Formula  Space group  Case  Functional  Cubic force at classical thermal amplitudes (% of harmonic)  Four-phonon percentage of the total scattering rate of heat-carrying phonons  100 × κC/(κP + κC)
orthorhombic CuNiAuO₄  Imma  evaluated at temperature T = 600 K  r2SCAN+U  26  10  13
triclinic ZnIn₂VO₆  P1  evaluated at temperature T = 300 K  r2SCAN+U  16  8  6
orthorhombic FeSeS  Pmn2₁  evaluated at temperature T = 300 K  r2SCAN  10  3  0.00
orthorhombic ordered MgGe₀.₅Si₀.₅N₂  Pmn2₁  evaluated at temperature T = 600 K  r2SCAN  18  4  2
hexagonal YZn₃N₃  P6₃/mmc  evaluated at temperature T = 300 K  r2SCAN  17  9  5
α-gallium germanium telluride  -  evaluated at temperature T = 300 K  r2SCAN+rVV10  16  9  0.00
triclinic LiAl(PO₄)(OH)  P-1  evaluated at temperature T = 300 K  r2SCAN  15  8  6
rhombohedral MgNiCo₃O₈  R-3m  evaluated at temperature T = 300 K  r2SCAN+U  13  3  2